Computed values

Compound & Symmetry & experiment & Method & Result \\
\hline
CoThCl6 & P21/c & - & r2SCAN+U+rVV10 & calculated smallest valence-to-conduction band separation at the same k-point 3.31 eV \\
monoclinic MoFeBi2O7 & No. 9 & - & HSE06 hybrid DFT & calculated band gap E$_{g}$ 1.41 eV \\
Mg4HfN4 & P-3 & - & r2SCAN meta-GGA & atomic volume 12.1 Å³ per atom \\
monoclinic AlCoAg2F7 & No. 15 & - & r2SCAN+U & enthalpy of formation -2.50 eV per atom \\
Cs$_{2}$O & P4$_{2}$/mnm, tetragonal & Cs2O (R-3m): density 4.65 g/cm³, cohesive energy 2.58 eV per atom (heats of formation) & r2SCAN meta-GGA & density 4.42 g/cm3; energy relative to competing phases 83 meV/atom; atomisation energy per atom 2.43 eV per atom \\
Tl$_{3}$MnO$_{6}$ & Ibca, orthorhombic & - & HSE06 hybrid DFT & E$_{g}$ (HSE06) 1.00 eV \\
ScAl(OH)$_{2}$F$_{4}$ & Imma, orthorhombic & - & HSE06 hybrid DFT & atomic volume 14.0 Å³ per atom \\
RuSi$_{2}$O$_{7}$ & P2$_{1}$/m, monoclinic & - & r2SCAN+rVV10 & enthalpy of formation -1.99 eV per atom \\